Calculated properties

Sr2K2NiO2S2 (I4/mmm) | HSE | volume: 20.0 Å3/atom
AuLiTe (No. 216) | mBEEF | volume: 21.2 Å3/atom
PdWNbZr (No. 71), uniaxially strained by +1% along [010] | GGA-PBEsol | volume: 17.0 Å3/atom
Cd₃HgS₄ (No. 115) | DFT-LDA | volume: 24.5 Å3/atom